First-principles data

Compound; Symmetry; Functional; Enthalpy of mixing ΔH_mix from the Pmm2 end members Ga4P2AsSb and Al4P2AsSb [meV/atom]
orthorhombic AlGa3P2AsSb; Pmm2; SCAN; -8.855